{"compound": "MnOSb", "space_group": "P4/nmm", "method": "r²SCAN+rVV10", "DOS at the Fermi level (SOC included) [per eV per atom]": 0.27}
{"compound": "Bi3InO6", "space_group": "R-3", "method": "r²SCAN", "frequency of the highest polar LO mode [cm⁻¹]": 607}
{"compound": "B2CoIr5Mg2", "space_group": "P4/mbm", "method": "r²SCAN", "remark": "without LO-TO splitting", "ω_max(Γ) [cm⁻¹]": 589}
{"compound": "lecontite (NH4NaSO4·2H2O)", "method": "r²SCAN+rVV10 and r²SCAN", "maximum longitudinal piezoelectric coefficient e_33* [C m⁻²]": 0.00, "highest longitudinal piezoelectric charge constant d [pC/N]": 0.3, "hydrostatic piezoelectric strain coefficient (magnitude) [pC/N]": 0.0, "largest squared thickness coupling factor [%]": 0.0, "highest thickness-shear piezoelectric coupling K² [%]": 0.0, "thin-film piezo coefficient e31f (max.) [C m⁻²]": 0.03}